DFT results

When a neutral Ga vacancy (site 1 of 4) in Ga4TeS3 (P3m1) (32-atom cell) is calculated with r2SCAN+D3(BJ) (remark: doubtful: the moment doesn't fit the electron count, so bands are partly filled on this k-mesh), the calculated widest band gap in the vicinity of the Fermi level is 0.707 eV and the calculated HOMO-LUMO gap is 0.000 eV.
We ran r2SCAN on a Bi_Si center in HfWSi (Pnma) (1 in 8) and found that its length of lattice vector a is 6.959 Å, its b-axis length is 3.557 Å, its lattice parameter c is 8.229 Å, its average distance from the impurity site to the 9 nearest atoms is 2.829 Å and its relative variation of the volume per atom is 3.277 %.
When HfZr2Ti3N6 (P2/m) is calculated with PBEsol, the density of states within about 0.4 eV of the Fermi energy is 0.414 states/eV per atom.
We ran LDA on a Mg_Li center in lithium azide (C2/m) (1 in 12) (remark: doubtful) and found that its total magnetization of the cell is 0.005 μ_B and its largest local magnetic moment (spin contribution) is 0.000 μ_B.
When a Pd_Hg center in β-mercury(II) sulfide (1 in 16) is calculated with r2SCAN+rVV10, the substitutional energy is 1.10 eV.
When ordered SrAg2Sb0.5As1.5 (C222) is calculated with r2SCAN, the density of states within about 0.4 eV of the Fermi energy is 0.236 states/eV per atom.
When the (001) surface of AgPbAsS3 (P21/c) (10.9 Å film) is calculated with WC, the calculated smallest direct gap is 1.582 eV.
We ran HSE06 on a Mn_Ti center (6-fold site) in Ti3Ni4Si4 (C2/m) (1 in 9) (remark: doubtful: the moment doesn't fit the electron count, so bands are partly filled on this k-mesh) and found that its calculated HOMO-LUMO gap is 0.000 eV, its total magnetization of the cell is 3.333 μ_B and its largest local magnetic moment (spin contribution) is 4.004 μ_B.
We ran PBEsol on a V_Sr^× center (12-fold site) in Sr6RhGa2 (P31m) (27-atom cell, from the pure elements) and found that its defect formation energy is 1.33 eV.
When a P_i^× center in PdMoP2 (P63/mmc) (32-atom cell) is calculated with MS0, the density of states within about 0.4 eV of the Fermi energy is 0.313 states/eV per atom.
We ran PBEsol on ordered VSe0.75S0.25 (Pm) and found that its reflectance R at λ = 589 nm is 53.01 %, its refractive index at 589 nm is 3.348, its refractive index at 193 nm is 1.940 and its k at 193 nm is 2.450.
When CoNi2Cu2Al5 (P4mm) is calculated with PBEsol (remark: doubtful), the spin polarization around the Fermi energy is 3.64 %.
We ran r2SCAN on a V_Rh^× center in IrRh (R-3m) (32-atom cell) and found that its average outward relaxation of the first-neighbor shell around the defect is -0.021 Å and its displacement d_max of the most displaced host atom is 0.038 Å.
We ran vdW-DF-C09 on S substituting for As (site 3 of 3) in Ga8P5As3 (P1) (1 in 6) (remark: doubtful: it includes the strain energy of another functional's geometry) and found that its substitutional energy is 0.05 eV.
We ran HSE12 on Ag2FeGeSe4 (Pm) and found that its calculated widest band gap in the vicinity of the Fermi level is 1.704 eV, its calculated HOMO-LUMO gap is 1.704 eV and its largest local magnetic moment (spin contribution) is 3.631 μ_B.
When Ba3PbCa4Te8 (I4/mmm) is calculated with HSE06, the ρ is 5.004 g/cm3, the mean nearest-neighbour (NN) spacing is 3.311 Å, the length of lattice vector a is 9.456 Å, the lattice parameter c is 13.36 Å, the mean separation ⟨d⟩ between barium and its 6 closest neighbors is 3.370 Å and the mean separation ⟨d⟩ between lead and its 6 closest neighbors is 3.260 Å.